Hf₂SiN₄ in I4̄2d, no. 122, -2.4% biaxial strain parallel to (001) / DFT (PBE) / a-axis lattice constant: 7.085 Å / lattice parameter c: 6.738 Å / density: 8.662 g/cc / average nearest-neighbour interatomic distance: 1.836 Å / shortest bond length from Si to its first coordination sphere: 1.744 Å / maximum first-shell bond length around silicon: 1.744 Å
intermetallic LuV₂Fe₁₀ in Immm, no. 71 / DFT (PBE) / a-axis lattice constant: 4.670 Å / b: 8.366 Å / lattice parameter c: 8.447 Å
CeNO₄ in Cmcm, no. 63, -3% uniaxial deformation along [100] / DFT (PBE) / a-axis lattice constant: 5.127 Å / b: 9.322 Å / lattice parameter c: 8.453 Å / density: 3.586 g/cc / average nearest-neighbour interatomic distance: 1.566 Å / shortest bond length from N to its first coordination sphere: 1.290 Å
chromia (Cr₂O₃) in R3̄c, no. 167, +1.5% uniaxial deformation along [112̄0] / DFT (PBEsol) / a-axis lattice constant: 4.849 Å / lattice parameter c: 13.64 Å / density: 5.404 g/cc / average nearest-neighbour interatomic distance: 1.940 Å / shortest bond length from O to its first coordination sphere: 1.940 Å / maximum first-shell bond length around oxygen: 2.001 Å; vs measured: unstrained Cr2O3 (corundum, R-3c): density = 5.21 g/cm³; unstrained Cr2O3 (rhombohedral, R-3c): a = 4.959, c = 13.594 Å
Fe₃AsO₇ in R3m, no. 160 / PBE+U / a-axis lattice constant: 8.241 Å / lattice parameter c: 7.063 Å
SnSiGeC in R3m, no. 160 / DFT (PBE) / a-axis lattice constant: 3.772 Å / lattice parameter c: 18.56 Å / density: 5.041 g/cc / average nearest-neighbour interatomic distance: 2.112 Å
ordered Hf₀.₅Zr₀.₂₅Ti₀.₂₅O₂ in Pmm2, no. 25 / DFT (PBE) / a-axis lattice constant: 3.558 Å / b: 3.565 Å / lattice parameter c: 10.47 Å / density: 7.799 g/cc / average nearest-neighbour interatomic distance: 2.034 Å
cobalt platinum silicide (CoPt₃Si₈) in Cmmm, no. 65, +1.5% uniaxial deformation along [001] / DFT (PBE) / a-axis lattice constant: 8.062 Å / b: 11.37 Å / lattice parameter c: 4.049 Å / density: 7.779 g/cc / average nearest-neighbour interatomic distance: 2.398 Å / shortest bond length from Si to its first coordination sphere: 2.330 Å
AlB₃N₄ in Imm2, no. 44, at p = 4 GPa / PBE+D3(BJ) / a-axis lattice constant: 2.625 Å / b: 12.16 Å / lattice parameter c: 4.690 Å / density: 2.562 g/cc / average nearest-neighbour interatomic distance: 1.493 Å / shortest bond length from N to its first coordination sphere: 1.361 Å
Sr₃Fe₂TeO₉ in P3̄m1, no. 164 / PBE+U / a-axis lattice constant: 5.641 Å / lattice parameter c: 6.945 Å
ordered Hf₀.₅Zr₀.₅GeO₄ in I4̄, no. 82 / DFT (PBEsol) / a-axis lattice constant: 4.856 Å / lattice parameter c: 10.49 Å / density: 7.294 g/cc / average nearest-neighbour interatomic distance: 1.838 Å
manganese cobalt arsenide (MnCoAs₄) in P2/m, no. 10, +2% biaxial strain parallel to (001) / DFT (PBEsol) / a-axis lattice constant: 5.375 Å / b: 2.924 Å / lattice parameter c: 5.913 Å / density: 7.390 g/cc / average nearest-neighbour interatomic distance: 2.363 Å / shortest bond length from As to its first coordination sphere: 2.362 Å
Ti5AlI2 in I4/mmm / PBE+D3(BJ) / a-axis lattice constant: 3.912 Å / lattice parameter c: 22.01 Å / density: 5.127 g/cc / average nearest-neighbour interatomic distance: 2.793 Å / shortest bond length from I to its first coordination sphere: 2.872 Å / maximum first-shell bond length around iodine: 2.872 Å
rhombohedral bismuth ferrite, -1% uniaxial deformation along [11̄00] / DFT (PBEsol) / a-axis lattice constant: 5.513 Å / lattice parameter c: 13.66 Å / density: 8.601 g/cc / average nearest-neighbour interatomic distance: 2.007 Å / shortest bond length from Bi to its first coordination sphere: 2.299 Å / maximum first-shell bond length around bismuth: 2.455 Å; vs measured: unstrained BiFeO3 (R3c): density = 8.4 g/cm³; unstrained BiFeO3 (rhombohedral perovskite, R3c): a = 5.574, c = 13.858 Å (powder, calcined at 860 C, multiphase sample, XRD Rietveld)
Li₂MnSi₂O₆ in C2/c, no. 15 / PBE+U / a-axis lattice constant: 5.889 Å / b: 9.943 Å / lattice parameter c: 9.336 Å / lattice parameter β (conventional cell): 90.70 deg
Sc₃CuS₃Te₂ in P6̄2m, no. 189 / DFT (PBE) / a-axis lattice constant: 9.099 Å / lattice parameter c: 4.159 Å / density: 3.061 g/cc / average nearest-neighbour interatomic distance: 2.424 Å